DFT results

We ran optB88-vdW on rev-vdW-DF2 geometries on an ordered monolayer of the thiol C18H38S (R-SH → RS* + H*, R = octadecyl, H* on a surface anion) on clean monoclinic ZrO2(001) (3.73 molecules per nm², 1 per cell) (remark: not checked against measurements; the surface may rebuild to a lower form) and found that its reaction energy per molecule (from the uncoated surface and the gas, negative if favourable) is -3.56 eV. We ran RPBE//rev-vdW-DF2 on the reaction MoH2Cp2* → MoH2(Cp)* + (Cp)* on Si-terminated Mo5Si3(110) (remark: this method puts whole depositions too far uphill) and found that its reaction energy (each species adsorbed separately) is -1.46 eV. When Si_Hf-Si_Hf in baddeleyite-type hafnia (charge -1, spin 1/2, about C1 symmetry, nucleus: Si with 4 O at 1.66 to 1.72 Å, part of the defect, 3.97 Å from the atom with the most spin) is calculated with PBEsol on HSE06 geometries (remark: this charge is never the stable one), the net spin on the atom (in its Voronoi cell) is 0.003 electrons. We ran harmonic transition-state theory on RPBE//rev-vdW-DF2 on Ru(acac)2(CO)2* → Ru(CH3C(O)CHC(CH2)O)(acac)(CO)2* + H* (acac = acetylacetonate) on Ru(0001) with a preadsorbed NH layer of 3.8 per nm² (1.59 nm² cell, acac: acetylacetonate) (remark: any barrier to entering the layer is left out; may be too fast, as any rise to the separated fragments isn't counted) and found that its log10 of the reaction probability per collision from the gas (300 °C, if the layer doesn't block it) is -19.2. We ran r²SCAN on V at the coincidence-site-lattice interface Ru(0001)/β-Si3N4(0001) (substituting for Ru 3.1 Å from the interface plane, one solute atom per 1.58 nm², matched at 25:3 surface cells, rotated by 30°, Si3N4 strained by 2.6% and 2.6%) (remark: not checked against measurements; an idealized interface, with no sites tried inside the Si3N4) and found that its segregation energy from a substitutional site in bulk Ru (negative if bound) is -0.54 eV. When the surface reaction SiBrCl* → SiBr* + Cl* over ZrSi2(021), Si-terminated, axes c < a < b is calculated with RPBE//rev-vdW-DF2 (remark: not checked against measurements), the reaction energy (each species adsorbed separately) is -0.81 eV. When the ligand transfer F* + HCOOH → HCOO* + HF, which hands HCOO to a top Al atom (originally bonded to 2 O and 2 F) on amorphous Al2O3 with 7.2 F per nm² (1.11 nm² cell) is calculated with RPBE//r2SCAN+rVV10 (remark: r2SCAN+rVV10 missed its lab check on barriers; no saddle was found; one patch of a glass that a learned potential made; the barrier may be largely the molecule's release from another site; the ligand ends on another atom; the surface is metastable, as it has a lower form), the activation barrier (from the adsorbed state) is 0.72 eV. When the band of the C-C stretch of CH3 bonded to C (mixed with the N-C stretch of CH2 bonded to C and N; the lower in wavenumber of 2 such; one mode per cell) at the reacting site after the step O-H* + (O)2Hf(NEtMe)2* → (O)3Hf(NEtMe)* + HNEtMe (earlier: Hf(NEtMe)4 binds at O-H and loses NEtMe as HNEtMe, then the grafted group loses NEtMe as HNEtMe to another O-H) on amorphous SiO2 with 4.1 OH/nm² (1.5 nm² cell) is calculated with r2SCAN+rVV10 (remark: such values missed their lab check in r2SCAN+rVV10; one small patch, and a learned potential made the glass; the product may have lower forms), the harmonic wavenumber is 897 cm-1 and the harmonic wavenumber with D in place of H is 743 cm-1.